Calculations on WPI [P-6m2] with DFT (LDA) yield a formation energy of 0.1 eV/atom.

Calculations on Ti2RuFeO6 [R3] with DFT (r2SCAN) (remark: doubtful: it includes the strain energy of another functional's geometry) yield a formation energy of -2.4 eV/atom.

With PET-OMAD-S (machine-learned potential), we obtain for Cd5Se4Te [Imm2] a formation energy of -0.5 eV/atom.

With DFT-PBEsol, we obtain for HfTaN2 [C2] a formation energy of -1.5 eV/atom.

Calculations on CuIn3 [C2/m] with DFT (r2SCAN) (remark: doubtful: it includes the strain energy of another functional's geometry) yield a formation energy of 0.1 eV/atom.

Calculations on MnPdCo2Ni4 [Pmm2] with PET-OMat-S (machine-learned potential) yield a formation energy of 0.0 eV/atom.

With PET-MAD-S 1.6 (machine-learned potential), we obtain for Sn4C3Ge [Amm2] a formation energy of 0.8 eV/atom.

Calculations on NaPt4Sb2 [R-3m] with SevenNet-0 (machine-learned potential) yield a formation energy of -0.4 eV/atom.

Experimentally, Fe3O4 (Fd-3m) has a formation enthalpy of -1117.1 kJ/mol (magnetite, 298 K). With DFT (r2SCAN), we obtain for cubic Fe3O4 (remark: not the ground state) a formation energy of -1.5 eV/atom.

In experiments on Ta2O5 (phase not stated), the formation enthalpy is -2050 kJ/mol (293 K). With DFT (r2SCAN), we obtain for Ta2O5 [I4/mmm] a formation energy of -2.9 eV/atom.

With rev-vdW-DF2, we obtain for Nb5N6 [P63/mcm] (remark: doubtful: it includes the strain energy of another functional's geometry) a formation energy of -1.4 eV/atom.

Calculations on NiFe [R-3m] with PET-OMat-S (machine-learned potential) yield a formation energy of 0.0 eV/atom.